{"formula": "TeSe₂", "sg": "C2, #5", "xc": "DFT-LDA", "remark": "doubtful: it relaxed to a cell whose proportions differ from the given one's by over 8%", "mean atomic volume [Å³/atom]": 26}
{"formula": "ScIn₂AlN₄", "sg": "Pmm2, #25", "xc": "HSE06 hybrid DFT", "theoretical energy band gap [eV]": 1.9}